We ran HSE on ZnMnSnN$_3$ (No. 21) (temperature: 300) and found that its Γ$_{4ph}$/Γ$_{total}$ of heat-carrying modes (300 K, BTE, HSE06) is 3.8 % and its Λ$_{50}$ at 300 K (phonon BTE, HSE06) is 170.2 nm. We ran HSE on GaCrO$_3$ (No. 161) (temperature: 300) and found that its Γ$_{4ph}$/Γ$_{total}$ of heat-carrying modes (300 K, BTE, HSE06) is 4.5 % and its Λ$_{50}$ at 300 K (phonon BTE, HSE06) is 90.9 nm. When NaFeS$_2$ (No. 33) (temperature: 300) is calculated with HSE, the Γ$_{4ph}$/Γ$_{total}$ of heat-carrying modes (300 K, BTE, HSE06) is 21.0 % and the Λ$_{50}$ at 300 K (phonon BTE, HSE06) is 28.9 nm. We ran HSE on CuMg$_5$O$_6$ (No. 51) (temperature: 300) and found that its Γ$_{4ph}$/Γ$_{total}$ of heat-carrying modes (300 K, BTE, HSE06) is 5.9 %, its Λ$_{50}$ at 300 K (phonon BTE, HSE06) is 95.6 nm and its HSE06 gain in phonon thermal conductivity at 300 K on removing isotope scattering is 4.1 %. When CaScHf$_4$Pt$_4$Cu$_2$Sn$_5$Sb (No. 156) (temperature: 300) is calculated with HSE, the Γ$_{4ph}$/Γ$_{total}$ of heat-carrying modes (300 K, BTE, HSE06) is 4.6 % and the Λ$_{50}$ at 300 K (phonon BTE, HSE06) is 35.7 nm. When α-manganese telluride (temperature: 300) is calculated with HSE, the Γ$_{4ph}$/Γ$_{total}$ of heat-carrying modes (300 K, BTE, HSE06) is 13.5 % and the Λ$_{50}$ at 300 K (phonon BTE, HSE06) is 6.0 nm. We ran HSE on Ni(BrO$_3$)$_2$ (nickel bromate) (No. 4) (temperature: 300) and found that its Γ$_{4ph}$/Γ$_{total}$ of heat-carrying modes (300 K, BTE, HSE06) is 34.7 % and its Λ$_{50}$ at 300 K (phonon BTE, HSE06) is 14.7 nm. We ran HSE on GaCrF$_6$ (No. 149) (temperature: 300) and found that its Γ$_{4ph}$/Γ$_{total}$ of heat-carrying modes (300 K, BTE, HSE06) is 5.7 % and its Λ$_{50}$ at 300 K (phonon BTE, HSE06) is 50.4 nm. We ran HSE on Co$_4$Cr$_2$O$_9$ (No. 165) (temperature: 300) and found that its Γ$_{4ph}$/Γ$_{total}$ of heat-carrying modes (300 K, BTE, HSE06) is 1.1 % and its Λ$_{50}$ at 300 K (phonon BTE, HSE06) is 144.2 nm. We ran HSE on AgNiCoO4 (Pbcm) (temperature: 300) and found that its Γ$_{4ph}$/Γ$_{total}$ of heat-carrying modes (300 K, BTE, HSE06) is 8.8 % and its Λ$_{50}$ at 300 K (phonon BTE, HSE06) is 57.7 nm. We ran HSE on MnGaO$_3$ (No. 51) (temperature: 300) and found that its Γ$_{4ph}$/Γ$_{total}$ of heat-carrying modes (300 K, BTE, HSE06) is 15.9 % and its Λ$_{50}$ at 300 K (phonon BTE, HSE06) is 9.1 nm. We ran HSE on MoF$_3$ (molybdenum trifluoride) (No. 182) (temperature: 300) and found that its Γ$_{4ph}$/Γ$_{total}$ of heat-carrying modes (300 K, BTE, HSE06) is 9.7 % and its Λ$_{50}$ at 300 K (phonon BTE, HSE06) is 43.5 nm.